Simulation summary

At the r²SCAN+rVV10 level, a neutral manganese-on-palladium antisite (Mn<sub>Pd</sub>) (site 1 of 5) in WMnPd<sub>14</sub> in P4/mmm, #123 (32-atom cell, from the pure elements) shows a formation enthalpy of -1.44 eV.
According to PET-OMAD-S (machine-learned potential), Ag<sub>5</sub>Au<sub>3</sub>Sn in Imm2, #44 has a volume of 17.4 Å^3/atom.
At the HSE06 level, Ni<sub>6</sub>HfGe<sub>4</sub> in P-6m2, #187 shows a density of electronic states g(E) within roughly 0.4 eV on either side of the Fermi level of 0.354 states/eV per atom.
At the OFR2 level, W substituting for Nb in NbRu2Al in Fm-3m (1 in 8) (remark: doubtful: it includes the strain energy of another functional's geometry) shows a substitutional energy of 1.21 eV.
At the r2SCAN level, the neutral cesium vacancy (V<sub>Cs</sub>) (site 1 of 2) in CsFeF<sub>4</sub> in P4/nmm, #129 (24-atom cell) (remark: not the ground state; doubtful: two programs disagree under PBEsol) shows a theoretical E<sub>LUMO</sub> − E<sub>HOMO</sub> of 0.000 eV.
According to HSE06, S substituting for O in Ba2OsBiO6 in R-3 (1 in 18) (remark: not the ground state) has a theoretical largest energy gap near the Fermi level of 1.960 eV, a theoretical E<sub>LUMO</sub> − E<sub>HOMO</sub> of 1.960 eV and a largest local spin magnetic moment μ<sub>spin</sub> of 1.668 μ_B.
At the PBEsol level, the (110) surface of RuOsTe4 in P2/m (12.8 Å film) shows an electron affinity of 4.26 eV.
According to r2SCAN, the (100) CaAgAsO<sub>4</sub> surface in I-4, #82 (11.1 Å film) (remark: doubtful: it includes the strain energy of another functional's geometry) has an E<sub>surf</sub> of 0.51 J/m².
According to rVV10, As substituting for Te (site 5 of 5) in Bi4STe5 in P1 (1 in 15) has a theoretical largest energy gap near the Fermi level of 0.248 eV and a theoretical E<sub>LUMO</sub> − E<sub>HOMO</sub> of 0.000 eV.
At the PBEsol+U level, the (001) surface of wolframite-type InVO4 in P2/c (9.8 Å film) (remark: doubtful: it includes the strain energy of another functional's geometry) shows an E<sub>surf</sub> of 1.13 J/m².
At the PET-OMAD-S (machine-learned potential) level, InGa<sub>3</sub>Al<sub>4</sub>Sb<sub>8</sub> in C2, #5 shows an aggregate shear-wave velocity V<sub>S</sub> of 2.350 km/s and a Debye temperature (elastic) of 251.7 K.
According to r2SCAN, the (110) B2 PtAl surface (6.5 Å film) has an E<sub>surf</sub> of 1.10 J/m².
At the r2SCAN level, Zr<sub>3</sub>Pt<sub>4</sub>Si<sub>4</sub> in C2/m, #12 shows an a-axis lattice constant of 7.902 Å, a cell parameter along the b axis of 13.06 Å and a c lattice constant of 4.025 Å.
According to HISS, the (100) YNiGe<sub>3</sub> surface in Cmmm, #65 (6.1 Å film) has a density of electronic states g(E) within roughly 0.2 eV on either side of the Fermi level of 0.380 states/eV per atom.
At the HSE06 level, a neutral sulfur-on-tellurium antisite (S<sub>Te</sub>) (site 3 of 3) in Pb<sub>6</sub>STe<sub>5</sub> in P-1, #2 (24-atom cell) shows a theoretical largest energy gap near the Fermi level of 1.181 eV and a theoretical E<sub>LUMO</sub> − E<sub>HOMO</sub> of 1.181 eV.
According to r2SCAN, a neutral Ta vacancy in Ti3Ta2NbRu6 in I4/mmm (24-atom cell) has a density of electronic states g(E) within roughly 0.4 eV on either side of the Fermi level of 0.416 states/eV per atom.
At the HSE06 level, the (10-10) MgLa<sub>3</sub>Zn<sub>4</sub> surface in R-3m, #166 (4.4 Å film) (remark: doubtful) shows a density of electronic states g(E) within roughly 0.2 eV on either side of the Fermi level of 0.843 states/eV per atom.
According to HSEsol, Y<sub>2</sub>AgNi<sub>3</sub>Ge<sub>4</sub> in C222, #21 has a density of electronic states g(E) within roughly 0.4 eV on either side of the Fermi level of 0.330 states/eV per atom.
According to r²SCAN+rVV10, the (10-10) La<sub>3</sub>RuIn surface in P6<sub>3</sub>/mmc, #194 (13.0 Å film) has a density of electronic states g(E) within roughly 0.2 eV on either side of the Fermi level of 0.728 states/eV per atom.
According to PBEsol, Rb<sub>4</sub>Cd<sub>4</sub>O<sub>2</sub>SeS<sub>3</sub> in P1, #1 has a volume of 25.2 Å^3/atom.
According to PBEsol, a neutral As-on-Sc antisite (next to 3 As and 3 Te) in Sc8SiAs3Te4 in R-3m (32-atom cell, from the pure elements) has a formation enthalpy of 3.45 eV.
At the LDA level, the (110) MgCdSSe surface in Pmn2<sub>1</sub>, #31 (10.8 Å film) shows an electron affinity of 4.37 eV.
At the SOGGA level, the neutral barium vacancy (V<sub>Ba</sub>) (site 2 of 3) in Ba<sub>4</sub>Bi<sub>2</sub>O in P2<sub>1</sub>/m, #11 (28-atom cell, from the pure elements) (remark: doubtful: it includes the strain energy of another functional's geometry) shows a formation enthalpy of 3.13 eV.
At the mBEEF level, Sr<sub>4</sub>ZnCdO<sub>6</sub> in C2/m, #12 shows a ΔE<sub>f</sub> of -2.36 eV per atom.
At the optB88-vdW level, Br substituting for Te in Zr2BTe in P63/mmc (12.5% Br) shows a density of electronic states g(E) within roughly 0.4 eV on either side of the Fermi level of 0.446 states/eV per atom.
According to PBEsol, the (110) Sc<sub>5</sub>Ir<sub>4</sub>Pd surface in P4/mmm, #123 (6.7 Å film) has an E<sub>vac</sub> − E<sub>F</sub> of 4.19 eV.
At the HISS level, the (100) surface of Ba2SnBi2 in Cmc21 (9.4 Å film) shows a VBM depth below vacuum of 3.23 eV.
At the OFR2 level, ordered Sn<sub>0.25</sub>Ge<sub>0.75</sub> in R3m, #160 shows a density of electronic states g(E) within roughly 0.4 eV on either side of the Fermi level of 0.068 states/eV per atom.
At the r²SCAN+D3(BJ) level, the (100) Sr<sub>2</sub>CuGe<sub>2</sub>O<sub>7</sub> surface in P-42<sub>1</sub>m, #113 (8.3 Å film) shows a largest local spin magnetic moment μ<sub>spin</sub> of 0.575 μ_B.
At the HSE06 level, an aluminum-on-tin substitution (Al<sub>Sn</sub>) in TiSnS<sub>4</sub> in P222<sub>1</sub>, #17 (1 in 4) (remark: doubtful) shows a theoretical largest energy gap near the Fermi level of 1.284 eV.
According to HSE06, La<sub>2</sub>Au<sub>4</sub>Ga<sub>3</sub>Al in C222, #21 has a density of electronic states g(E) within roughly 0.4 eV on either side of the Fermi level of 0.406 states/eV per atom.
According to HSE06, a cobalt-on-gallium substitution (Co<sub>Ga</sub>) in Ga<sub>2</sub>S<sub>3</sub> in I4<sub>1</sub>md, #109 (1 in 16) has an a-axis lattice constant of 6.796 Å, a c lattice constant of 10.74 Å, an average distance from the dopant site to its 4 nearest neighbors of 2.272 Å and a relative variation of the volume per atom of 0.078 %.